At the r2SCAN ΔSCF on r2SCAN+rVV10 geometries level, an N atom (in C12H29HfN3; bonded to 2 C and Hf; N-C 1.38 to 1.46 Å, N-Hf 2.10 Å) of the adsorbed product of the step O-Hf(NEt2)3* + H → O-Hf(NEt2)2(NEtCHMe)* + H2 (earlier: Hf(NEt2)4 binds at O-H and loses NEt2 as HNEt2) on α-cristobalite SiO2(101) slab with single (Q3) silanols at a coverage of 4.9 nm⁻² (θ = 0.61 nm⁻²) (remark: not checked against measurements; the product may have lower forms) shows a core-level N 1s binding-energy shift (relative to N bonded to 2 C and Hf in gaseous Hf(NEt2)4) of 0.82 eV, an initial-state part of the N 1s shift (relative to N bonded to 2 C and Hf in gaseous Hf(NEt2)4) of 1.40 eV and a final-state (screening) part of the N 1s shift (relative to N bonded to 2 C and Hf in gaseous Hf(NEt2)4) of -0.58 eV.